At the r2SCAN level, an O atom (bonded to 1 In and 2 Ga; 3.91 Å from the defect) at interstitial H (charge +1; as a hydroxyl; nearest metals Ga at 2.5 Å, In at 2.7 Å, Zn at 3.0 Å, In at 3.2 Å and Ga at 3.6 Å) in amorphous InGaZnO4 (cooled at 270 K/ps) (remark: not checked against measurements; a learned potential made the glass; without the cell's charged background, about 0.2 eV higher per unit of positive charge; with the core hole its sign may differ) shows an initial-state O 1s core-level binding energy shift relative to the O average in the defect-free film of 0.22 eV and an initial-state chemical shift of the O 1s XPS binding energy from the same atom's defect-free value of 0.01 eV.